Calculated properties

formula & case & functional & remark & Hf 4f7/2 core-level shift with respect to the substrate line [eV] \\
\hline
amorphous HfO2 with 6.7 OH per nm² & Hf atom (bonded to 4 Cl, and to 2 O of the surface) of intact adsorbed HfCl4, coverage 0.84 per nm² & HSE06 ΔSCF on r2SCAN+rVV10 geometries & its lab check passed, but had no case like this; one small patch, and a learned potential made the glass; less sure for a transition metal in a compound & 1.31 \\